Compound; Symmetry; Case; Theory; Remark; Result
tetragonal CaSrHf2O6; P4/mmm; at 12 GPa; GW (G0W0 from PBE); -; calculated energy gap 5.6 eV
Ta2O5; Cmmm; -1% biaxial strain in the (001) plane; PBEsol; without LO-TO splitting; highest-frequency Γ mode without LO–TO splitting 901 cm-1
maricite NaMnPO4; Pnma; -1.5% biaxial strain in the (100) plane; PBEsol; not the ground state; total magnetic moment per atom 0.7 Bohr magnetons per atom
monoclinic Sc2GaAlO6; Cm; +1.5% uniaxial strain along [100]; B3LYP; -; calculated direct gap Eg,dir 4.936 eV